First-principles data

Co8Al7W (space group #65) (middle pair) was studied in PBEsol+DMFT, where its largest lasting magnetic moment of any d shell in the paramagnetic regime equals 0.342 Bohr magnetons and its maximum instantaneous local moment of a d shell equals 1.394 Bohr magnetons. Within HSE, Mo substituting for Ni in HfNi2Si2 (space group I4/mmm) (1 in 10) is found to have a substitutional energy of 1.96 eV. A (1 1 0)-oriented surface of TiW4 (space group #87) (slab thickness = 19.9 Å) was studied in r²SCAN+rVV10, where its D(E) averaged from about 0.2 eV below to about 0.2 eV above EF equals 0.704 states/eV per atom. A (1 0 0)-oriented surface of KIO2F2 (space group #29) (slab thickness = 4.1 Å) was studied in vdW-DF, where its ionization potential equals 6.86 eV. TaNb2 (space group #65) was studied in PET-MAD-S 1.6 (machine-learned potential), where its bulk modulus B0 equals 116 GPa. Within r²SCAN, SnGe5SeTe5 (space group #6) is found to have a cell parameter a of 7.842 Å, a unit cell dimension b of 4.198 Å and a c lattice constant of 10.35 Å. Within PBEsol+DMFT, Sc replacing Ti in TiCoPtAl (space group #160) (1/8 substitution) is found to have a largest lasting magnetic moment of any d shell in the paramagnetic regime of 1.194 Bohr magnetons and a maximum instantaneous local moment of a d shell of 1.645 Bohr magnetons. A neutral Si-on-Mo antisite in Ta3MoSi2C6 (space group #156) (48 atoms per supercell) was studied in PBEsol+DMFT, where its largest lasting magnetic moment of any d shell in the paramagnetic regime equals 0.220 Bohr magnetons and its maximum instantaneous local moment of a d shell equals 1.747 Bohr magnetons. Within GGA-PBEsol, Cd replacing Zn in a sheet of ZnPS3 (1/6 substitution) is found to have an ionization potential of 6.29 eV. Within mBEEF, a (1 0 0)-oriented surface of TiNbSi4 (space group #12) (slab thickness = 20.4 Å) is found to have a work function φ of 4.38 eV. YMnVSi2 (space group #119) was studied in GGA-PBEsol (remark: doubtful), where its C13 equals 97.42 GPa, its C33 equals 260.8 GPa, its C44 equals 48.52 GPa, its largest single-site spin moment (m_max) equals 1.531 Bohr magnetons and its VRH Poisson's ratio equals 0.359. Hf2MnRh (space group #225) was studied in PBEsol+DMFT, where its largest lasting magnetic moment of any d shell in the paramagnetic regime equals 0.118 Bohr magnetons, its maximum instantaneous local moment of a d shell equals 1.788 Bohr magnetons and its quasi-particle mass in units of the bare band mass equals 1.189. Within r²SCAN, a (0 1 0)-oriented surface of BiTaO4 (space group #8) (slab thickness = 3.9 Å) is found to have an ionization potential of 6.99 eV. Tl replacing In in ordered In0.5Ga0.5Se (space group #51) (1/8 substitution) was studied in DD-r²SCANH, where its calculated widest DOS gap near the Fermi level EF equals 1.684 eV and its calculated energy separation between the highest filled and lowest empty states equals 1.684 eV. Within GGA-PBEsol, Mg15PdC8 (space group #216) (remark: doubtful) is found to have a largest single-site spin moment (m_max) of 0.052 Bohr magnetons. A neutral Al vacancy defect (site 3 of 3) in Al6PAs5 (space group #115) (48 atoms per supercell, pure elements as reference) was studied in revTPSS (remark: doubtful: it includes the strain energy of another functional's geometry), where its defect formation enthalpy ΔHf equals 3.38 eV. Within r²SCAN, I replacing Te (site 1 of 2) in Sc4SiTe3 (space group #139) (1/15 substitution) is found to have a cell parameter a of 5.769 Å, a c lattice constant of 11.78 Å, a mean distance between the dopant and its 6 nearest neighbours of 3.107 Å and a relative change in mean atomic volume of 0.458 %. A neutral Mg vacancy defect (site 3 of 3) in Mg3InAlO6 (space group #160) (33 atoms per supercell) was studied in rev-vdW-DF2+SOC, where its net spin magnetization integrated over the cell equals 1.996 Bohr magnetons, its largest single-site spin moment (m_max) equals 0.385 Bohr magnetons and its largest absolute orbital contribution to an atom's magnetic moment equals 0.004 Bohr magnetons. A (1 0 0)-oriented surface of HfSnGe2O8 (space group #44) (slab thickness = 9.8 Å) was studied in r²SCAN, where its calculated Eg equals 1.60 eV. Within r²SCAN, Au replacing Al in tetragonal Pt3Al (space group #127) (1/8 substitution) is found to have a cell parameter a of 5.519 Å, a c lattice constant of 7.808 Å, a mean distance between the dopant and its 10 nearest neighbours of 2.817 Å and a relative change in mean atomic volume of 0.785 %. Within BEEF-vdW, SrIr2CuGa4 (space group R-3m) is found to have a D(E) averaged from about 0.2 eV below to about 0.2 eV above EF of 0.452 states/eV per atom. SrGaSi (space group I41md) was studied in GGA-PBEsol, where its D(E) averaged from about 0.4 eV below to about 0.4 eV above EF equals 0.429 states/eV per atom. Within r²SCAN, the (11-20) surface of Sr3Bi2 (space group P-3m1) (11.2 Å film) is found to have an ionization potential of 3.38 eV. Within r²SCAN, Li replacing Zn (next to 2 Pd and 10 Zn) in PdZn8 (space group #139) (1/24 substitution) is found to have a D(E) averaged from about 0.4 eV below to about 0.4 eV above EF of 0.232 states/eV per atom.